Simulation summary

Compound  Symmetry  System  Functional  Remark  Highest Γ-point phonon frequency [cm^-1]
Mn2CoGe  #216  under uniaxial strain of +1.5% in the [001] direction  PBEsol  doubtful; without LO-TO splitting  269